## CuAl2 contact on H-terminated diamond(100)
r²SCAN with HSE06 band edges results
remark: this method failed its lab check
n-type Schottky barrier: 4.94 eV
p-type Schottky barrier: 0.36 eV

## Pt contact on ZnSe(001)
r²SCAN with HSE06 band edges results
remark: this method failed a lab check: a barrier's change between two contacts on one III–V crystal; this method failed a lab check: a barrier's change between two nitrides or other such compounds on Si or Ge
n-type Schottky barrier: 1.17 eV
p-type Schottky barrier: 1.12 eV
observed: Pt on ZnSe: Schottky barrier for electrons = 1.4 eV (300 K, n-type, highest reported value)

## Sc2C(01-11) contact on monoclinic HfO2(11-1)
r²SCAN+rVV10 with HSE06 band edges results
remark: this method failed a lab check: a barrier's change between two metals on one substrate
n-type Schottky barrier: 1.45 eV
p-type Schottky barrier: 4.21 eV

## PdSi contact on InGaAs2(001)
r²SCAN with HSE06 band edges results
remark: this method failed a lab check: a barrier's change between two contacts on one III–V crystal; this method failed a lab check: a barrier's change between two nitrides or other such compounds on Si or Ge
n-type Schottky barrier: 0.02 eV
p-type Schottky barrier: 0.50 eV